Simulation summary

Q: What does MACE-MPA-0+D3(BJ) (machine-learned potential) give for zinc on the gallium site (site 3 of 6) in Ga6TeSe2S3 (P3m1) (1 of 18 replaced)?
A: The substitutional energy is 0.17 eV.

Q: What does r2SCAN give for bismuth on the silicon site (6-fold site) in ScIr6Si4 (P-6m2) (1 of 12 replaced)?
A: The substitutional energy is 3.96 eV.

Task: estimate the PBEsol result for rhodium on the silicon site in A15 Mo3Si (Pm-3n) (1 of 8 replaced).
Answer: substitutional energy 1.37 eV

Task: estimate the vdW-DF2 result for cadmium on the indium site in HgInAsSe (R3m) (1 of 7 replaced).
Answer: substitutional energy 0.65 eV

Task: estimate the HSE06+D3(BJ) result for bromine on the sulfur site (site 8 of 8) in HfZr2TiS8 (P1) (1 of 16 replaced).
Answer: substitutional energy 0.35 eV

Q: What does SevenNet-0 (machine-learned potential) give for nickel on the copper site in Hf3Cu (P4/mmm) (1 of 8 replaced)?
A: The substitutional energy is -0.59 eV.

Task: estimate the HSE06 result for cobalt on the platinum site in Ti2Pt (I4/mmm) (1 of 9 replaced).
Answer: substitutional energy 2.24 eV

Q: What does MACE-MPA-0 (machine-learned potential) give for antimony on the sulfur site (next to 1 Li) in Li2ThTl2S4 (C2/m) (1 of 16 replaced)?
A: The substitutional energy is 2.65 eV.

Q: What does PBEsol give for zirconium on the magnesium site (4-fold site) in Mg2SiO4 (Cmc21) (1 of 12 replaced)?
A: The substitutional energy is 3.47 eV.

Task: estimate the r2SCAN result for chlorine on the nitrogen site in Mn6CN2 (P-31m) (1 of 6 replaced).
Answer: substitutional energy 2.66 eV

Task: estimate the r2SCAN result for zinc on the copper site in L10 AuCu (P4/mmm) (1 of 16 replaced).
Answer: substitutional energy -0.38 eV

Q: What does r2SCAN give for iron on the titanium site in D019 Ti3Al (1 of 18 replaced)?
A: The substitutional energy is 0.64 eV.

Task: estimate the vdW-DF-cx result for selenium on the arsenic site in SrAsH (P21/m) (1 of 16 replaced) (remark: doubtful: it includes the strain energy of another functional's geometry).
Answer: substitutional energy -0.29 eV

Task: estimate the HSE06 result for gallium on the cadmium site in Ag2CdSiS4 (Pmn21) (1 of 4 replaced) (remark: doubtful: it includes the strain energy of another functional's geometry).
Answer: substitutional energy 1.31 eV

Q: What does HSE06 give for C substituting for Se (site 3 of 3) in MgCu2SiSe4 (Pmn21) (1 in 16) (remark: doubtful: it includes the strain energy of another functional's geometry)?
A: The substitutional energy is 4.61 eV.

Task: estimate the r2SCAN result for cobalt on the nickel site in YNiIn2 (Cmcm) (1 of 8 replaced).
Answer: substitutional energy 0.85 eV

Q: What does WC give for iodine on the sulfur site (3-fold site) in Ag2Cr2SiS6 (C2/m) (1 of 18 replaced) (remark: not the ground state; doubtful: it includes the strain energy of another functional's geometry)?
A: The substitutional energy is 0.51 eV.

Q: What does PBEsol give for arsenic on the indium site in AgInSe2 (R-3m) (1 of 7 replaced)?
A: The substitutional energy is 0.82 eV.

Q: What does optPBE-vdW give for vanadium on the titanium site in Ti3Zn3N (Fd-3m) (1 of 12 replaced)?
A: The substitutional energy is 0.64 eV.

Q: What does PBEsol give for aluminum on the zinc site (site 1 of 3) in HgZnTe2 (P1) (1 of 6 replaced) (remark: doubtful)?
A: The substitutional energy is 0.65 eV.

Task: estimate the HSE06 result for niobium on the titanium site (site 2 of 3) in Ti5In6 (C2/m) (1 of 15 replaced).
Answer: substitutional energy 0.59 eV

Task: estimate the HSE06 result for strontium on the cesium site in Cs2PdI2Cl4 (I4/mmm) (1 of 8 replaced) (remark: doubtful: it includes the strain energy of another functional's geometry).
Answer: substitutional energy -1.16 eV

Task: estimate the SevenNet-0 (machine-learned potential) result for manganese on the tungsten site (next to 6 Mo and 2 W) in W2Mo (C2/m) (1 of 16 replaced).
Answer: substitutional energy -0.34 eV

Q: What does r2SCAN give for bismuth on the platinum site in K2BaPtO4 (I-4m2) (1 of 4 replaced) (remark: doubtful: two programs disagree under PBEsol)?
A: The substitutional energy is -0.06 eV.

Task: estimate the PBEsol result for lanthanum on the strontium site in SrYIr4 (F-43m) (1 of 4 replaced).
Answer: substitutional energy -1.29 eV

Q: What does PET-MAD-S 1.6 (machine-learned potential) give for sulfur on the fluorine site (2-fold site) in PdAgF4 (C2/c) (1 of 16 replaced)?
A: The substitutional energy is 1.30 eV.

Task: estimate the BLYP result for bismuth on the molybdenum site in HfMoO4 (I41/amd) (1 of 4 replaced) (remark: doubtful: it includes the strain energy of another functional's geometry).
Answer: substitutional energy 2.31 eV

Q: What does optPBE-vdW give for Cl substituting for S (site 2 of 4) in a sheet of Hf4ZrS8Te2 (1 in 24)?
A: The substitutional energy is -0.21 eV.

Q: What does PET-OMat-S (machine-learned potential) give for zinc on the palladium site in CaPd2Au4 (I4/mmm) (1 of 8 replaced)?
A: The substitutional energy is -0.46 eV.

Task: estimate the optB88-vdW result for calcium on the lead site in rock-salt PbSe (Fm-3m) (1 of 16 replaced) (remark: doubtful: it includes the strain energy of another functional's geometry).
Answer: substitutional energy -3.00 eV

Q: What does r2SCAN give for sodium on the niobium site (site 1 of 2) in monoclinic Nb6C5 (1 of 18 replaced)?
A: The substitutional energy is 3.45 eV.

Task: estimate the r2SCAN+D3(BJ) result for Cd substituting for Ag in Au3AgSn3 (R-3) (1 in 4).
Answer: substitutional energy -0.11 eV